An O atom (bonded to 2 In and 1 Zn; 2.77 Å from the defect) at interstitial H (charge -1; as H on metal; nearest metals Zn at 1.7 Å, Zn at 1.7 Å, In at 2.6 Å, Ga at 3.3 Å and Zn at 3.3 Å) in amorphous InGaZnO4 was studied in HSE06 on r²SCAN geometries (remark: such values missed their lab check; a learned potential made the glass; usually not the lowest form at this charge), where its quadrupole coupling C_Q of ¹⁷O equals 5.22 MHz.